(NH4)(N3O4) (P21/c): theory against experiment

### Formation energy
| source | value | notes |
|---|---|---|
| measured | -151 kJ/mol, or -0.1304 eV/atom | formation enthalpy, solid, 298 K |
| measured | -150.6 kJ/mol, or -0.13007 eV/atom | formation enthalpy, solid |
| measured | -36 kcal/mol, or -0.13 eV/atom | formation enthalpy, solid |
| measured | -149.89 kJ/mol, or -0.12946 eV/atom | formation enthalpy, solid |
| r2SCAN+rVV10 | -0.299 eV/atom | calculated |

### Density
| source | value | notes |
|---|---|---|
| measured | 1.81 g/cm³ | solid, 298 K |
| measured | 1.812 g/cm³ | solid, 293 K |
| measured | 1.82 g/cm³ | solid |
| r2SCAN+rVV10 | 1.94 g/cm³ | calculated |